DFT results

Task: estimate the EAM (force field) result for monoclinic Al₅Ni₃ in C2/m (+3% biaxial strain in the (001) plane, other dimensions held).
Answer: energy relative to the unstrained cell 18.70 meV/atom and mean in-plane stress, positive in tension 6.679 GPa

Task: estimate the rev-vdW-DF2 result for Sn2S3Se in P-1 (-3.6% biaxial strain in the (001) plane, other dimensions held).
Answer: energy relative to the unstrained cell 18.80 meV/atom and mean in-plane stress, positive in tension -3.681 GPa

Q: What does r2SCAN give for rhombohedral HfGa₂MgO₆ in R3 (+1.5% uniaxial strain along [0001])?
A: The energy relative to the unstrained cell is 1.803 meV/atom and the uniaxial stress, positive in tension is 3.601 GPa.

Task: estimate the rVV10 result for triclinic C₄H₄GaI₃N₂ in P-1 (+1.6% biaxial strain in the (001) plane).
Answer: energy relative to the unstrained cell 0.523 meV/atom and mean in-plane stress, positive in tension 0.263 GPa

Q: What does GFN1-xTB (tight binding) give for Ga5Al3P8 in Amm2 (-2% uniaxial strain along [001])?
A: The energy relative to the unstrained cell is 1.814 meV/atom and the uniaxial stress, positive in tension is -1.311 GPa.

Q: What does PET-OMat-S (machine-learned potential) give for tetragonal Ni₂HfSi₂ in I4/mmm (+1.5% uniaxial strain along [100], other dimensions held)?
A: The energy relative to the unstrained cell is 2.194 meV/atom and the uniaxial stress, positive in tension is 3.393 GPa.

Q: What does PET-MAD-S 1.6 (machine-learned potential) give for monoclinic BiNb₂S₆ in C2/m (-1.5% biaxial strain in the (001) plane, other dimensions held)?
A: The energy relative to the unstrained cell is 5.939 meV/atom and the mean in-plane stress, positive in tension is -2.764 GPa.

Q: What does SevenNet-l3i5 (machine-learned potential) give for CdZn4SeTe4 in Cm (+2.4% shear strain between [0001] and [1-100])?
A: The energy relative to the unstrained cell is 0.821 meV/atom and the shear stress is 0.369 GPa.